DFT results

compound  space group  case  theory  remark  result
tetragonal Pd3Ni3Mg2N2  P4mm, No. 99  -  PBE  -  electronic DOS in a window of about ±0.2 eV centered on the Fermi energy 0.646 states/eV per atom
rhombohedral Li2NbOsO6  R3, No. 146  (0001) in-plane biaxial strain of -2.4%, no out-of-plane cell relaxation  PBEsol  -  electronic DOS in a window of about ±0.2 eV centered on the Fermi energy 0.531 states/eV per atom; spin polarisation of the electronic states near the Fermi level 28.50 %; largest local magnetic moment (spin contribution) 0.702 μB
rhombohedral Zr3Mo2N5  R-3m, No. 166  pressurized to 4 GPa  PBEsol  -  electronic DOS in a window of about ±0.2 eV centered on the Fermi energy 0.482 states/eV per atom
cubic Rh2Bi  Fm-3m, No. 225  -  r2SCAN  -  electronic DOS in a window of about ±0.2 eV centered on the Fermi energy 0.466 states/eV per atom; mean Fermi speed 6.433 10⁵ m/s; modulus of rigidity (Hill average) 37.17 GPa; Young's modulus (Voigt–Reuss–Hill average) 102.9 GPa; C11 196.8 GPa; C12 123.8 GPa
TaRu3  Pm-3m  -  LDA  -  electronic DOS in a window of about ±0.2 eV centered on the Fermi energy 1.058 states/eV per atom; mean Fermi speed 5.058 10⁵ m/s
rhombohedral ordered CdS0.5Se0.5  R-3m, No. 166  -  revPBE  doubtful  electronic DOS in a window of about ±0.2 eV centered on the Fermi energy 0.091 states/eV per atom
IrPdNi2Si4  Pm  +1% biaxial strain in the (010) plane  PBEsol  -  electronic DOS in a window of about ±0.2 eV centered on the Fermi energy 0.281 states/eV per atom; E_strain 1.198 meV atom⁻¹; average of the two in-plane principal stresses (tension taken as positive) 1.452 GPa
cubic WP  F-43m, No. 216  -  r2SCAN  -  electronic DOS in a window of about ±0.2 eV centered on the Fermi energy 1.285 states/eV per atom; mean Fermi speed 3.779 10⁵ m/s; total energy with respect to the WC structure type 975.8 meV atom⁻¹
rhombohedral Bi2RuFeO6  R3, No. 146  -  PBE  -  electronic DOS in a window of about ±0.2 eV centered on the Fermi energy 0.651 states/eV per atom; spin polarisation of the electronic states near the Fermi level 1.71 %; largest local magnetic moment (spin contribution) 3.480 μB
C15 ZrNi2  -  -  PBEsol  -  electronic DOS in a window of about ±0.2 eV centered on the Fermi energy 1.015 states/eV per atom
tetragonal In3La  P4/mmm, No. 123  in the Li3La lattice  PBEsol  doubtful  electronic DOS in a window of about ±0.2 eV centered on the Fermi energy 0.668 states/eV per atom; mean Fermi speed 5.271 10⁵ m/s
Pt2AgZn  Pmmm  +2% biaxial strain in the (100) plane, other dimensions held  PBEsol  -  electronic DOS in a window of about ±0.2 eV centered on the Fermi energy 0.364 states/eV per atom; mean Fermi speed 7.655 10⁵ m/s; E_strain 14.83 meV atom⁻¹; average of the two in-plane principal stresses (tension taken as positive) 7.445 GPa
FeB-type TiSi  Pnma, No. 62  +2% uniaxial deformation along [001]  TPSS  -  electronic DOS in a window of about ±0.2 eV centered on the Fermi energy 0.317 states/eV per atom
TiAl3  I4/mmm  on the lattice of HfAl3  r2SCAN  -  electronic DOS in a window of about ±0.2 eV centered on the Fermi energy 0.336 states/eV per atom
trigonal SnSi2Ge3  P3m1, No. 156  (0001) biaxial strain, ε = +2%  PBE  -  electronic DOS in a window of about ±0.2 eV centered on the Fermi energy 0.043 states/eV per atom
InBNP  P-6m2  on the lattice of GaBNP  rSCAN  -  electronic DOS in a window of about ±0.2 eV centered on the Fermi energy 0.329 states/eV per atom